Simulation summary

α-cristobalite SiO2(101) with 4.9 single silanols per nm², Si atom (in C2H6NSi; bonded to H, N and C, and to O of the surface) of the adsorbed product of the step O-SiH(NMe2)2* → O-SiH(NMeCH2)* + HNMe2 (earlier: SiH(NMe2)3 binds at O-H and loses NMe2 as HNMe2), coverage 0.61 per nm² by HSE06 ΔSCF on r²SCAN+rVV10 geometries (remark: not checked against measurements; the product may have lower forms) => core-level Si 2p3/2 binding-energy shift (relative to Si bonded to H and 3 N in gaseous SiH(NMe2)3) 1.40 eV